{"compound": "V2TiH6", "space_group": "Immm, orthorhombic", "method": "r2SCAN meta-GGA", "maximum atomic magnetic moment μ_max [Bohr magnetons]": 1.21, "magnetization [T]": 0.00, "magnitude of the spin polarisation P at the Fermi energy [%]": 0.0, "energy advantage of parallel spin alignment over the best alternative arrangement [meV per magnetic atom]": -71}